First-principles data

r2SCAN+D4 gives ZnGa2SiAs3P (Cm) an excess enthalpy over a mechanical mixture of I-42m ZnGa2SiAs4 and I-42m ZnGa2SiP4 of 3.597 meV atom⁻¹.